Simulation summary

film of tetragonal Mo$_2$N(001) on cubic CrN(100) by r2SCAN+rVV10 with HSE06 band edges (remark: this method failed a lab check: a barrier's change between two metals on one substrate) => electron barrier 0.162 eV, hole barrier 1.46 eV
β-(Al$_{0.75}$Ga$_{0.25}$)$_2$O$_3$/β-(In$_{0.125}$Ga$_{0.875}$)$_2$O$_3$, (010) orientation, at the in-plane lattice constant of β-Al$_{0.25}$Ga$_{1.75}$O$_3$ by a dielectric-dependent hybrid with spin–orbit coupling => electron barrier from the first layer into the second -1.72 eV, calculated first layer's gap 6.71 eV, calculated second layer's gap 4.88 eV
cubic Au(111)/rhombohedral NaLuS$_2$(0001) interface by r2SCAN+rVV10 => shortest distance across 2.92 Å, interface dipole 2.12 eV
Fm-3m TiN(100) on P63/mmc LiO(10-10) by r2SCAN+rVV10 (remark: this method failed a lab check: work of separation) => work of separation 3.92 J/m²
R-3m RbTbS2(10-11) on Fd-3m Si(100) by r2SCAN+rVV10 => work of separation 1.00 J/m², shortest distance across 2.21 Å, interface dipole -2.34 eV
InGaAs (In fraction 0.125)/GaAs, (001) orientation, at the in-plane lattice constant of GaAs by HSE06 with spin–orbit coupling => electron barrier from the first layer into the second 0.151 eV, hole barrier from the first layer into the second 0.0639 eV, calculated first layer's gap 1.09 eV, calculated second layer's gap 1.30 eV
Cmce BaSiN2(010) on I-42m Zr3GeO8(101) by r2SCAN+rVV10 => work of separation 0.895 J/m², shortest distance across 2.32 Å, interface dipole -1.73 eV
cubic MgAg(110)/tetragonal ZrO$_2$(101) interface, lattice match 3 by r2SCAN+rVV10 => shortest distance across 2.00 Å, interface dipole 0.493 eV